Computed values

Q: What does r²SCAN+rVV10 with the gap of HSE06, with independent particles give for copper indium telluride (space group I-42d)?
A: The extinction coefficient k of the film at 248 nm is 2.15 and the thin-film refractive index (n) at λ = 248 nm is 2.99.

Task: estimate the r²SCAN, with independent particles result for Ca<sub>3</sub>PdZn<sub>2</sub> (space group Pnma).
Answer: extinction coefficient k of the film at 248 nm 1.32 and thin-film refractive index (n) at λ = 248 nm 1.23

Q: What does r²SCAN with the gap of HSE06, with independent particles give for La<sub>6</sub>IrO<sub>12</sub> (space group R-3)?
A: The extinction coefficient k of the film at 248 nm is 0.04 and the thin-film refractive index (n) at λ = 248 nm is 2.15.

Q: What does r²SCAN+rVV10, with independent particles give for Sc<sub>3</sub>CoC<sub>4</sub> (space group Immm)?
A: The extinction coefficient k of the film at 248 nm is 1.73 and the thin-film refractive index (n) at λ = 248 nm is 2.25.

Q: What does r²SCAN+rVV10, with independent particles give for TiNb<sub>2</sub>C<sub>3</sub> (space group C2/m)?
A: The extinction coefficient k of the film at 248 nm is 2.34 and the thin-film refractive index (n) at λ = 248 nm is 2.45.

Task: estimate the r²SCAN with the gap of HSE06, with independent particles result for GeV<sub>2</sub>O<sub>7</sub> (space group Pa-3).
Answer: extinction coefficient k of the film at 248 nm 0.82 and thin-film refractive index (n) at λ = 248 nm 2.68

Q: What does r²SCAN, with independent particles give for Na<sub>3</sub>Ti<sub>8</sub>O<sub>16</sub> (space group Pm)?
A: The extinction coefficient k of the film at 248 nm is 1.29 and the thin-film refractive index (n) at λ = 248 nm is 2.53.

Task: estimate the r²SCAN, with independent particles result for Sc<sub>2</sub>MgGa<sub>2</sub> (space group P4/mbm).
Answer: extinction coefficient k of the film at 248 nm 2.43 and thin-film refractive index (n) at λ = 248 nm 2.24

Q: What does r²SCAN+U with the gap of HSE06, with independent particles give for pyrophanite (MnTiO3) (space group R-3)?
A: The extinction coefficient k of the film at 248 nm is 0.48 and the thin-film refractive index (n) at λ = 248 nm is 2.30.

Task: estimate the r²SCAN, with independent particles result for Ba<sub>3</sub>Ti<sub>3</sub>O<sub>8</sub> (space group C2/m).
Answer: extinction coefficient k of the film at 248 nm 1.16 and thin-film refractive index (n) at λ = 248 nm 2.34

Q: What does r²SCAN, with independent particles give for palladium (space group Fm-3m)?
A: The extinction coefficient k of the film at 248 nm is 2.07 and the thin-film refractive index (n) at λ = 248 nm is 1.21.

Task: estimate the r²SCAN, with independent particles result for SRO (space group Pnma).
Answer: extinction coefficient k of the film at 248 nm 0.75 and thin-film refractive index (n) at λ = 248 nm 2.04

Task: estimate the r²SCAN+rVV10, with independent particles result for In<sub>3</sub>Te<sub>2</sub> (space group R-3m).
Answer: extinction coefficient k of the film at 248 nm 2.14 and thin-film refractive index (n) at λ = 248 nm 1.11

Q: What does r²SCAN+U with the gap of HSE06, with independent particles give for CuMnO<sub>2</sub> (space group C2/m)?
A: The extinction coefficient k of the film at 248 nm is 1.04 and the thin-film refractive index (n) at λ = 248 nm is 2.49.

Q: What does r²SCAN+U with the gap of HSE06, with independent particles give for MnFe3O5 (space group Cmcm)?
A: The extinction coefficient k of the film at 248 nm is 1.06 and the thin-film refractive index (n) at λ = 248 nm is 2.14.

Q: What does r²SCAN, with independent particles give for AcIn5 (space group P4/mmm)?
A: The extinction coefficient k of the film at 248 nm is 2.32 and the thin-film refractive index (n) at λ = 248 nm is 0.69.

Task: estimate the r²SCAN, with independent particles result for NiAsSe (space group P2<sub>1</sub>3).
Answer: extinction coefficient k of the film at 248 nm 2.32 and thin-film refractive index (n) at λ = 248 nm 1.85

Q: What does r²SCAN, with independent particles give for CaNi<sub>3</sub>Al<sub>2</sub> (space group P6/mmm)?
A: The extinction coefficient k of the film at 248 nm is 1.84 and the thin-film refractive index (n) at λ = 248 nm is 1.36.

Task: estimate the r²SCAN+rVV10, with independent particles result for Sc<sub>2</sub>Mg<sub>3</sub> (space group I4/mmm).
Answer: extinction coefficient k of the film at 248 nm 2.36 and thin-film refractive index (n) at λ = 248 nm 1.35

Task: estimate the r²SCAN, with independent particles result for Ti<sub>2</sub>ON (space group P4/mmm).
Answer: extinction coefficient k of the film at 248 nm 0.73 and thin-film refractive index (n) at λ = 248 nm 2.06

Task: estimate the r²SCAN, with independent particles result for GdV<sub>6</sub>Sn<sub>6</sub> (space group P6/mmm).
Answer: extinction coefficient k of the film at 248 nm 2.83 and thin-film refractive index (n) at λ = 248 nm 2.36

Task: estimate the r²SCAN+U with the gap of HSE06, with independent particles result for wolframite-type MnMoO4 (space group P2/c).
Answer: extinction coefficient k of the film at 248 nm 1.07 and thin-film refractive index (n) at λ = 248 nm 2.54

Q: What does r²SCAN+rVV10, with independent particles give for laitakarite (Bi<sub>4</sub>Se<sub>3</sub>)?
A: The extinction coefficient k of the film at 248 nm is 2.49 and the thin-film refractive index (n) at λ = 248 nm is 0.85.

Task: estimate the r²SCAN with the gap of HSE06, with independent particles result for MgMnZr<sub>2</sub>O<sub>6</sub> (space group R3).
Answer: extinction coefficient k of the film at 248 nm 0.17 and thin-film refractive index (n) at λ = 248 nm 2.26